Simulation summary

According to RPBE on rescaled r2SCAN geometries, a freestanding 3.01-nm-thick (110)-oriented thin film of CoSi₂ [Fm3̄m, cubic] (at 300 K, for charge transport in the [001] direction in a slab of 16 atomic planes) (remark: not checked against measurements) has a Sharvin conductance per unit width with E_F shifted by -0.2 eV of 20.9 G₀/nm, a Sharvin conductance per unit width with E_F shifted by -0.1 eV of 21.6 G₀/nm, a Sharvin conductance per unit width with E_F shifted by +0.1 eV of 21.2 G₀/nm and a Sharvin conductance per unit width with E_F shifted by +0.2 eV of 20.6 G₀/nm. According to r2SCAN on r2SCAN+rVV10 geometries, a B atom (bonded to 3 Cl, and to O of the surface) of intact adsorbed BCl3 on Ir(111) with one fcc-bound O atom per four top-layer Ir atoms (2×2 periodicity) (surface coverage 0.98 nm⁻²) (remark: partly dissociated, with a bond stretched by over 18%; a bond of the surface opens) has a ground-state QTAIM charge of B of 2.09 e, a B Bader charge (core-hole state, incl. hole charge) of 1.14 e and an increase in the adsorbate's Bader electron population with the core hole (an overestimate of the charge transfer) of 0.88. At the PBE0-D3(BJ) level, gaseous ZnBr2 shows a permanent electric dipole moment of 0.00 D, an E_HOMO of -8.56 eV, a theoretical E_gap (HOMO-LUMO) of 6.74 eV, a zero-point energy (ZPE) of 4.8 kJ mol⁻¹, a S° at T = 298 K of 295 J/(mol K) and a wavenumber of the strongest IR-active mode in the harmonic approximation of 406 cm⁻¹. At the ωB97M-V//ωB97X-D3(BJ) level, the gas-phase dissociative ionization e⁻ + Si(OMe)(OEt) → Si(OMe) + OEt⁺ (rearranged) + 2 e⁻ (remark: not checked against measurements) shows a thermochemical threshold E_th(0 K) of 11.05 eV. At the r2SCAN + T-matrix and Boltzmann transport level, interstitial N in zinc-blende GeSi [F-43m] (ordered model, charge -1, no free-carrier scattering) (remark: this method missed its lab check on dopants that give free carriers; the real, disordered material conducts heat much less well) shows a defect density required to reduce the lattice thermal conductivity by 10% at 300 K of 3.9e+18 per cm³ and a defect density required to reduce the lattice thermal conductivity by 50% at 300 K of 5.7e+19 per cm³. At the ωB97M-V/SMD//B3LYP-D4 level, the Ge–H bond-breaking reaction between HF and the GeH(GeH₃)F–H cluster model of Ge in water (associative pathway, 3 additional explicit waters, etchant concentration 1 mol/L) (remark: this method missed its lab check; in ωB97M-V/SMD it lies below a neighboring minimum, so is no barrier from that side) shows a G(TS1) − ΣG(isolated reactants) at 25 °C (Ge–F bond formation and 2 H transfers) of 43.2 kJ mol⁻¹. At the harmonic transition-state theory on optB88-vdW//rev-vdW-DF2 level, the surface reaction CHCHCCH(ad) → CHCCH(ad) + CH(ad) on Si-terminated MoSi₂(101̄1) (hexagonal phase) (remark: the same calculation in rev-vdW-DF2 missed its lab check on barriers) shows a lg(k_fwd/s⁻¹) at 200 °C of -2.5, a lg(k_fwd/s⁻¹) at 300 °C of 0.3, a lg(k_fwd/s⁻¹) at 400 °C of 2.2 and a 300 °C reverse rate constant per site at unit coverages, log10(k/s⁻¹) of 0.4. At the rev-vdW-DF2//r2SCAN+rVV10 level, RuO4 adsorbed on a full inhibitor layer of 1-hexyne (bound by BuCCH → C6H9* + ½ H2; 6.1 per nm²), less one molecule per cell, on clean Cu(111) surface (surface cell area 1.48 nm²) (remark: not checked against measurements; the inhibitors move aside, over an unknown barrier) shows a molecular ΔE_ads (negative for binding) of -2.69 eV. At the r²SCAN level, a Zn atom (bonded to 4 O; 3.35 Å from the defect) at interstitial H (charge -1; as H on metal; nearest metals Zn at 1.7 Å, In at 2.1 Å, Zn at 2.9 Å, Ga at 3.0 Å and In at 3.2 Å) in amorphous InGaZnO4 (remark: such values missed their lab check; a learned potential made the glass; usually not the lowest form at this charge; includes a lasting rearrangement of the glass) shows a zinc-67 quadrupolar coupling C_Q of 20.7 MHz and an asymmetry η_Q of the quadrupole coupling tensor of 0.45. According to r²SCAN, an In atom (bonded to 5 O; 3.48 Å from the defect) at interstitial H (charge -1; as H on metal; nearest metals Ga at 1.8 Å, In at 2.0 Å, In at 2.7 Å, In at 3.0 Å and Ga at 3.0 Å) in amorphous In-Ga-Zn oxide (In:Ga:Zn = 2:2:1) (remark: not checked against measurements; a learned potential made the glass; usually not the lowest form at this charge; without the cell's charged background, about 0.2 eV higher per unit of positive charge; with the core hole its sign may differ) has an In 1s XPS binding energy shift (initial-state approximation) referenced to the mean of all In sites in the defect-free film of 0.00 eV and a defect-induced initial-state shift in the In 1s binding energy of the same atom of 0.07 eV. At the r2SCAN+rVV10 level, the reaction O(surface) + F2(g) → 2 F(surface) + 1/2 O2(g) on SiO₂(0001) α-quartz slab, initially clean with siloxane termination, following replacement of oxygen by fluorine (4.9 O nm⁻², 2 F for each) (1.44 nm² supercell) (remark: not checked against measurements; a rebuilt layer, which a real surface needn't reach) shows a mean ΔE_rxn from zero up to this coverage of -4.81 eV. At the optB88-vdW on rev-vdW-DF2 geometries level, an ordered monolayer of the phosphonic acid C8H19O3P (R-PO(OH)2 → RPO3* + H2, R = octyl) on bare Ru(0001) surface (remark: this kind of calculation missed its lab check) shows a grafting density σ with minimum energy per molecule (σ = 3.17, 3.97 or 4.54) of 3.97 molecules/nm². According to harmonic transition-state theory on optB88-vdW//rev-vdW-DF2, the bimolecular surface reaction of MoO₂I₂ and AlH₂ adsorbates to AlH₂I and MoO₂I adsorbates on the (110) face of molybdenum (remark: the same calculation in rev-vdW-DF2 missed its lab check on barriers; no saddle, and the path may rise further) has a log10 of the forward rate constant in s⁻¹ at 200 °C, per site at unit coverages of 0.1, a log10 of the forward rate constant in s⁻¹ at 300 °C, per site at unit coverages of 2.1 and a log10 of the forward rate constant in s⁻¹ at 400 °C, per site at unit coverages of 3.6. According to LDA, the tetragonal P42/nmc phase of ZrO₂ with La (6.25% of cation sites) and Al (6.25% of cation sites), charge-balanced by vacancies on 3.12% of the O sublattice (zero stress, one Zr₂₈La₂Al₂O₆₂ special quasirandom structure (SQS)) (remark: the same calculation in r2SCAN+rVV10 missed its lab check; the tetragonal cell is distorted, and is tetragonal only on average) has a mean static dielectric constant at fixed strain of 27.7, a smallest principal value of ε_r^S (static) of 23.9, an intermediate principal clamped static permittivity ε^S of 29.0 and a largest principal static relative permittivity ε^S of 30.3. According to rev-vdW-DF2//r2SCAN+rVV10, TiN(111), with a full layer of O in the places of the next N, after adsorbing 9.7 F per nm² (0.93 nm² cell) (remark: a rebuilt layer, which a real surface needn't reach) has a WF of 6.64 eV and a work function change relative to the unmodified surface of 0.83 eV. At the LDA level, La- and Nb-codoped o-ZrO₂ (Pca2₁), La at 6.25% and Nb at 6.25% of the cation sublattice ((001) film, +2% biaxial strain, Zr₂₈La₂Nb₂O₆₄ SQS cell, single domain, axis 1 = long axis, axis 3 ∥ P (fluorite reference)) (remark: not checked against measurements) shows an elastic stiffness constant C44 of 78 GPa, an elastic stiffness constant C55 of 68 GPa and an elastic stiffness constant C66 of 98 GPa.